DFT results

- La$_{2}$RuCo$_{3}$ (P6$_{3}$/mmc), silver dopant on a ruthenium site, 1 in 6: HSE06 substitutional energy 0.72 eV
- SeS (P2$_{1}$2$_{1}$2$_{1}$), nitrogen dopant on a sulfur site (site 2 of 2), 1 in 16: r2SCAN+D3(BJ)-ATM (remark: doubtful: it includes the strain energy of another functional's geometry) substitutional energy 2.50 eV
- Y$_{2}$Cu$_{3}$Zn$_{4}$Al (P-4m2), gallium dopant on an aluminum site, 1 in 4: PBEsol substitutional energy -0.04 eV
- Cd$_{6}$SeTe$_{5}$ (P1), bromine dopant on a selenium site, 1 in 4: r2SCAN substitutional energy 0.82 eV
- antifluorite Li$_{2}$O, scandium dopant on a lithium site, 1 in 32: LDA substitutional energy 3.82 eV
- NbPt$_{2}$ (Immm), cadmium dopant on a niobium site, 1 in 9: HSE06 substitutional energy 2.49 eV
- Ag3Ga2AlSe6 (I-4), Cd substituting for Ga (site 2 of 3), 1 in 4: r2SCAN substitutional energy 1.01 eV
- Zr$_{3}$Te (P4/mmm), selenium dopant on a tellurium site, 1 in 8: r2SCAN substitutional energy -0.22 eV
- Sr$_{3}$Ga$_{2}$As$_{4}$ (C2/m), cadmium dopant on a gallium site, 1 in 6: PBEsol substitutional energy 0.28 eV
- VW$_{2}$GeSi$_{5}$ (I4mm), tantalum dopant on a vanadium site, 1 in 4: optPBE-vdW (remark: doubtful: it includes the strain energy of another functional's geometry) substitutional energy 0.14 eV
- SrNiCuZn (R3m), aluminum dopant on a zinc site, 1 in 8: PBEsol substitutional energy -0.52 eV
- MgZrPtAg (F-43m), Hf substituting for Zr, 1 in 8: PBEsol substitutional energy 0.05 eV
- La$_{2}$CrO$_{6}$ (C2/c), chlorine dopant on an oxygen site (site 3 of 3), 1 in 24: r2SCAN substitutional energy 1.73 eV
- Sr$_{2}$PdCuAs$_{2}$ (P-6m2), barium dopant on a strontium site, 1 in 8: PBEsol substitutional energy 0.17 eV
- WAl$_{5}$ (P6$_{3}$22), magnesium dopant on a tungsten site, 1 in 8: OFR2 (remark: doubtful: it includes the strain energy of another functional's geometry) substitutional energy 2.10 eV
- wolframite-type ScNbO4 (P2/c), Y substituting for Sc, 1 in 4: HSE06 substitutional energy -0.08 eV
- Ba2CoZnN (P4/mmm), Ga substituting for Co, 1 in 6: optB88-vdW (remark: doubtful: it includes the strain energy of another functional's geometry) substitutional energy 0.39 eV
- TaAlB (C2/c), gallium dopant on a boron site, 1 in 10: MACE-MPA-0 (machine-learned potential) substitutional energy 2.34 eV
- Sn$_{3}$S$_{4}$Se$_{2}$ (P3m1), antimony dopant on a selenium site (site 1 of 2), 1 in 14: LDA (remark: doubtful: it includes the strain energy of another functional's geometry) substitutional energy 1.79 eV
- Y$_{2}$NbIr$_{4}$Si$_{3}$ (P-4m2), gallium dopant on a silicon site (5-fold site), 1 in 12: PET-OMAD-S (machine-learned potential) substitutional energy 1.24 eV
- LaTiAlGe$_{2}$ (I-4m2), vanadium dopant on a titanium site, 1 in 5: SevenNet-0 (machine-learned potential) substitutional energy 0.92 eV
- ringwoodite (Mg$_{2}$SiO$_{4}$), platinum dopant on a magnesium site, 1 in 16: MS1 (remark: doubtful: it includes the strain energy of another functional's geometry) substitutional energy 7.96 eV
- ZrTiMoCu (F-43m), manganese dopant on a titanium site, 1 in 8: r2SCAN (remark: doubtful) substitutional energy 0.68 eV
- Y$_{3}$PdAg$_{2}$ (P4/mmm), nickel dopant on a palladium site, 1 in 4: r2SCAN substitutional energy 1.21 eV
- La$_{2}$Cu$_{2}$P$_{3}$ (P-1), antimony dopant on a phosphorus site (8-fold site), 1 in 12: HSE06 (remark: doubtful: it includes the strain energy of another functional's geometry) substitutional energy 0.89 eV
- In$_{2}$Ga$_{2}$AlSb$_{5}$ (I-4m2), zinc dopant on a gallium site, 1 in 6: r2SCAN substitutional energy 0.49 eV
- Si$_{7}$C$_{3}$Ge$_{4}$ (P1), gallium dopant on a silicon site (site 6 of 7), 1 in 14: LDA (remark: doubtful: it includes the strain energy of another functional's geometry) substitutional energy -0.12 eV
- Mg2Zn3SSe4 (R3m), Cd substituting for Mg (site 2 of 2), 1 in 8: HSE06 (remark: doubtful: it includes the strain energy of another functional's geometry) substitutional energy 1.36 eV
- 1T-PtTe$_{2}$, tin dopant on a tellurium site, 1 in 18: PBEsol substitutional energy -0.23 eV
- In3PAs2 (Pm), Ge substituting for P (site 1 of 2), 1 in 4: PBEsol substitutional energy 1.18 eV
- Hf$_{2}$Nb$_{3}$C$_{5}$ (C2/m), titanium dopant on a niobium site (site 1 of 2), 1 in 9: r2SCAN+SOC (remark: doubtful: it includes the strain energy of another functional's geometry) substitutional energy -0.59 eV
- V$_{2}$Te (P4/nmm), phosphorus dopant on a tellurium site, 1 in 8: r2SCAN+SOC (remark: doubtful: it includes the strain energy of another functional's geometry) substitutional energy -0.76 eV